DFT results

* isolated neutral Mo–Hg diatomic system, μ < 0 if Hg is δ−, lowest-energy electronic solution found: scalar-relativistic r²SCAN dipole moment (0.4 Å apart) -4.54 D, dipole moment (0.45 Å apart) -1.18 D, dipole moment (0.5 Å apart) -3.43 D, dipole moment (0.6 Å apart) -6.06 D, dipole moment (0.7 Å apart) -5.29 D, dipole moment (0.8 Å apart) -4.66 D
* monoclinic HfO$_2$ (space group #14), scandium replacing hafnium (Sc$_\text{Hf}$), charge 0, spin 1/2, about C1 symmetry, nucleus: O with 2 Hf at 2.14 to 2.23 Å and 1 Sc at 2.19 Å, with the most spin: r²SCAN on HSE06 geometries (remark: a lower, rearranged state exists; in a test radical the isotropic part was over 25% off the all-electron value) isotropic ¹⁷O hyperfine coupling a -79.7 MHz, axial ¹⁷O hyperfine coupling b (A∥ = a + 2b) -102 MHz
* gas-phase dissociation Zr(OMe)3(SMe)⁻ → Zr(OMe)2(SMe) + OCH3⁻: ωB97M-V//ωB97X-D3(BJ) (remark: not checked against measurements; the ion is at best metastable; a dipole-bound anion wouldn't show in this basis) dissociation energy at 0 K 3.32 eV
* amorphous SiO$_2$ film surface with an areal OH density of 4.1/nm², reaction [CHO2]* + HfCp(NMe2)3 → NMe2* + [CHO2]Hf(C5H5)(NMe2)2 (HfCp(NMe2)3 = (cyclopentadienyl)tris(dimethylamido)hafnium) at a full inhibitor layer of HCOOH (bound by HCOOH + OH* → CHO2* + H2O; 4.1 per nm²), less one molecule per cell,, 1.45 nm² periodic slab, gas held at 10 Pa: transition-state theory on HSE06-D3(BJ)//r²SCAN+rVV10 (remark: not checked against measurements; from a constrained structure, not a true saddle; one patch of a glass that a learned potential made; the slab has a lower form; with estimated vibrations) log10 of the rate constant of the reaction from the adsorbed state in s⁻¹ (250 °C) 1.4